DFT results

LaBiFe2O6 (#146), (0001) biaxial strain, ε = +1%; SevenNet-0 (machine-learned potential); E_strain 2.030 meV/atom; mean in-plane stress σ∥ (positive = tensile) 2.558 GPa
scandium orthoaluminate (#8), (100) biaxial strain, ε = +2%; SevenNet-l3i5+D3(BJ) (machine-learned potential); E_strain 3.753 meV/atom; mean in-plane stress σ∥ (positive = tensile) 2.855 GPa
GeC, sheet, +0.8% uniaxial strain along a shortest lattice vector; PET-MAD-S 1.6 (machine-learned potential); E_strain 1.393 meV/atom; in-plane uniaxial stress (+ tensile, − compressive) 1.192 N/m
gamma-trigermanium tetranitride (#227), (001) biaxial strain, ε = -1.5%; GGA-PBEsol; E_strain 5.895 meV/atom; mean in-plane stress σ∥ (positive = tensile) -6.434 GPa